Simulation summary

TlIn3F4 in I4mm
functional: rVV10
remark: doubtful: the cell and its end members may not have kept one structure
mixing energy relative to TlF and InF in the P4/nmm structure: -4.529 meV atom⁻¹